DFT results

Within r2SCAN, YNiZn (space group Pnma) is found to have a G of 31.3 GPa, an E-modulus of 84.6 GPa, a Poisson's ratio (μ) of 0.35, a calculated density of 6.72 g/cm³, a bulk modulus B of 94.5 GPa and a universal elastic anisotropy index of 0.99.